Simulation summary

Ba₅Sb₂OTe (space group #123) by PBEsol -> directional harmonic mean hole mass ⟨1/m_h*⟩⁻¹ 0.203 mₑ, Hill shear modulus 19.68 GPa, aggregate Young's modulus Y (VRH) 49.84 GPa, C11 70.32 GPa, C12 21.18 GPa